First-principles data

Formula; System; Method; Remark; Mean internuclear distance r of the bonds taking part in the stretch [Å]; Interatomic force constant along the bond axis, from the Cartesian Hessian [eV/Å²]; Relative contribution of the named vibration to the band [%]; H-bond contact distance between H and Br [Å]
α-cristobalite SiO2(101) surface with 4.9 single silanol groups per nm²; "band of the O-H stretch of weakly hydrogen-bonded OH bonded to Si (mixed with the O-H stretch of weakly hydrogen-bonded OH bonded to Hf and Si; one mode per cell) at the reacting site after the step O-HfBr3* + H → O-HfBr2* + HBr (earlier: HfBr4 binds at O-H and loses Br as HBr), simulation cell of 1.6 nm²"; r²SCAN+rVV10; the product may have lower forms; 0.973; 43.8; 54; 2.42